{"compound": "ZrMgSc₂N", "space_group": "P4/mmm", "method": "r2SCAN", "atomic volume [Å^3/atom]": 18.3}
{"compound": "La2MgNbO6", "space_group": "R-3", "method": "r2SCAN", "atomic volume [Å^3/atom]": 12.8}
{"compound": "Ti₂Hf₃Sc", "space_group": "P6̄2m", "method": "r2SCAN", "atomic volume [Å^3/atom]": 21.1}
{"compound": "AgPd₄Cr", "space_group": "Pmmm", "method": "r2SCAN", "atomic volume [Å^3/atom]": 15.2}